Calculations on Nb8Au(100) [I4/mmm, No. 139] (4.8 Å film) with HSE06 yield a density of states within about 0.2 eV of the Fermi level of 0.575 states/eV per atom.